Simulation summary

α-cristobalite SiO2(101) surface with 4.9 single silanol groups per nm², band of the bend of OH bonded to Si (mixed with the rock of CH3 bonded to Si; Si-O stretch of OH bonded to Si; 2 modes per cell) at the reacting site after the step O-H* + SiMe3(NMe2) → O-SiMe3* + HNMe2, 1.6 nm² surface cell | HSE06-D3(BJ) (remark: such values missed their lab check in r2SCAN+rVV10; the product may have lower forms) | harmonic wavenumber (intensity-weighted mean) 898 cm-1
Ru(0001) with no preadsorbed species, band of the antisymmetric W-F stretch of F bonded to Ru and W (the lower in wavenumber of 2 such; one mode per cell) at the reacting site before the step WF5* → WF4* + F* (earlier: WF6 dissociates at its bond to F), 1.0 nm² surface cell | PBEsol (remark: such values missed their lab check in r2SCAN+rVV10) | harmonic wavenumber 402 cm-1
hydroxylated monoclinic HfO2(-111) slab carrying 2.3 bridging and 2.3 terminal OH groups per square nanometer, band of the symmetric C-H stretch of CH2 bonded to two C (mixed with the symmetric C-H stretch of CH3 bonded to C; one mode per cell) at the reacting site after the step O-H* + Si(nPr)Cl3 → O-Si(nPr)Cl2* + HCl, 1.3 nm² surface cell | r²SCAN+rVV10 (remark: such values missed their lab check in r2SCAN+rVV10; the product may have lower forms) | harmonic wavenumber 3012 cm-1 | anharmonic wavenumber (Morse estimate) 2882 cm-1 | harmonic wavenumber with D in place of H 2190 cm-1